First-principles data

With r2SCAN meta-GGA, we obtain for Zr4VCrN6 in C2/m an average V-site bond length (4 nearest neighbors) of 1.923 Å.